Simulation summary

Formula	Space group	System	Method	Result
C6Cl4O2	P21/c	-1.5% biaxial strain in the (001) plane	HSE06+D3	calculated direct gap E_g,dir 2.614 eV
tin mercury zinc sulfide SnHgZn2S4	I-42m, no. 121	-3% (001) biaxial strain, out-of-plane dimension fixed	DFT-PBEsol	calculated band gap E_g 0.97 eV